crystal; case; functional; remark; length of the shortest bond from selenium to surface molybdenum [Å]; longest adsorbate–surface Se–Mo bond [Å]; height above the topmost non-hydrogen atom of the adsorbate-free surface [Å]
bare Mo(110); Se atom (bonded to 4 Mo of the surface) of reacted H2Se (split into Se (on Mo) and 2 × H (on Mo)), coverage 0.89 per nm²; r²SCAN+rVV10; other products may be lower; 2.52; 2.85; 1.9